## AlCo₂Ru₃Sc₈Zr₄ (Immm, #71)
r²SCAN results
bulk modulus: 96 GPa

## InGa4N5 (I-4)
r²SCAN results
bulk modulus: 183 GPa

## CaAu₃Ga₄ intermetallic (P4/mmm, #123)
r2SCAN+rVV10 results
bulk modulus: 89 GPa

## lanthanum tantalum vanadium oxide (La₂TaVO₆) (P2₁/c, #14)
r²SCAN results
bulk modulus: 167 GPa

## IrBi₂ intermetallic (P2₁/c, #14)
r²SCAN results
bulk modulus: 102 GPa

## nickel platinum tin antimonide (NiPt₂SnSb₂) (P6₃/mmc, #194)
r²SCAN results
bulk modulus: 135 GPa

## NiAlSi (F-43m)
r²SCAN results
bulk modulus: 154 GPa

## CoGe₂O₆ (P4₂/mnm, #136)
r2SCAN+U results
bulk modulus: 255 GPa

## nickel iridium boride (Ni₁₅Ir₈B₆) (Fm3̄m, #225)
r²SCAN results
bulk modulus: 262 GPa

## Pa4Re7Ge6 (Im-3m)
r²SCAN results
bulk modulus: 207 GPa

## AsNZr (Cmcm, #63)
r²SCAN results
bulk modulus: 106 GPa

## Zr₄O₆(OH)₄·H₂O (C2/c, #15)
r²SCAN results
bulk modulus: 79 GPa

## RaNbO3 (Pm-3m)
r²SCAN results
bulk modulus: 181 GPa

## LiNi₅Sn₃ intermetallic (Cmcm, #63)
r²SCAN results
bulk modulus: 134 GPa

## Zn5In4As4Te5 (Imm2)
r2SCAN+rVV10 results
bulk modulus: 55 GPa

## manganese titanium nitride (Mn₂Ti₇N₉) (Fm3̄m, #225)
r²SCAN results
bulk modulus: 252 GPa

## Al₄F₂₄InK₄Na₄Tl₃ (P4̄3m, #215)
r2SCAN+rVV10 results
bulk modulus: 58 GPa

## MgZn8P2Se6 (Imm2)
r2SCAN+rVV10 results
bulk modulus: 67 GPa

## Cu2BeSiTe3Se (P1)
r²SCAN results
bulk modulus: 63 GPa

## As₂Ga₃In₂Sb₃ (Imm2, #44)
r2SCAN+rVV10 results
bulk modulus: 57 GPa

## CrB-type CoTh
r2SCAN+rVV10 results
bulk modulus: 109 GPa

## NaLi₁₂Cu₅Sn₆ intermetallic (P3m1, #156)
r²SCAN results
bulk modulus: 48 GPa

## rubidium copper palladium selenide (RbCuPdSe₅) (P2₁/m, #11)
r²SCAN results
bulk modulus: 26 GPa

## B₃Ca₄LiN₆ (Im3̄m, #229)
r²SCAN results
bulk modulus: 92 GPa